DFT results

crystal  space group  system  method  vacuum work function [eV]
Ca3Ir4Si4  I-43m  (211) surface, ending in CaIrSi over 2 Ir  DFT-r2SCAN  3.69
orthorhombic Ag5SiO4 (100)  Pnnm, no. 58  terminated by 2 Ag over Ag2O  DFT-r2SCAN  4.70
tetragonal Ti8GaC4 (001)  I4/m, no. 87  terminated by Ti8GaC4 over Ti8GaC4  DFT-r2SCAN  3.26
tetragonal CaLaMgZn (100)  P4mm, no. 99  terminated by MgZn over CaLa  DFT-r2SCAN  3.59
L21 AgAuZn2 (100)  -  terminated by a half layer of Zn over AgAu  DFT-r2SCAN  4.26
hexagonal Sc3AuGa5 (0001)  P-62m, no. 189  terminated by 5 Ga over Sc3Au  DFT-r2SCAN  4.63
ScRuP  P-62m  (0001) surface, ending in Sc3P over Ru3P2  DFT-r2SCAN  3.88
tetragonal PrIrP (112)  I41md, no. 109  terminated by Ir over Pr  DFT-r2SCAN  3.64
orthorhombic Tb2Ni2In (010)  Cmmm, no. 65  terminated by Tb over Ni  DFT-r2SCAN  2.76
Co2TiGa  Fm-3m  (100) surface, ending in TiGa over 2 Co  DFT-r2SCAN  3.76
monoclinic Ca3Au2Ga4 (001)  C2/m, no. 12  terminated by Ga over Ca  DFT-r2SCAN  2.89
hexagonal ordered Ti2In0.5Ga0.5N (0001)  P-6m2, no. 187  terminated by Ti over N, Ti and Ga  DFT-r2SCAN  4.80